Calculated properties

r²SCAN gives hexagonal Mg2WMoN4 in P-6m2, #187 a valence-band hole effective mass within the ab plane of 0.32 m_0 and a hole effective mass along the c axis of 1.2 m_0.